Calculated properties

## OH-terminated α-cristobalite SiO₂(101) with 4.9 single Si-OH groups per nm², band of the Si-O stretch of OH bonded to Si (mixed with the motion of the slab's own bonds; the lower in wavenumber of 2 such; one mode per cell) at the reacting site before the step O-HfI3* + H2O → O-HfI2(OH)* + HI (earlier: HfI4 binds at O-H and loses I as HI), simulation cell of 1.6 nm²
DFT-PBEsol results
mean length of the bonds involved in the stretch: 1.644 Å